compound & space group & method & theoretical least direct gap [eV] & theoretical band gap with spin-orbit coupling [eV] \\
\hline
Al$_{4}$GeS$_{4}$ & Pa-3 & HSE06 & 3.62 & 3.52 \\